DFT results

- metal-insulator-metal stack (amorphous Al₂O₃, TaN(001) electrodes), Ta atom (bonded to 5 N at 2.15 to 2.30 Å and 1 Al at 2.71 Å; in the electrode's outer plane) in a stack: LAK ΔSCF on r2SCAN geometries (remark: atoms' shifts narrowly missed their lab check; one small model of the interface; the stack has a lower, rebuilt form) offset of the solid's Fermi-referenced Ta 4f binding energy from the vacuum-referenced Ta 4f ionization energy of gaseous TaF₅ -11.93 eV, Ta 4f core-level shift relative to the mean binding energy inside the electrode -0.25 eV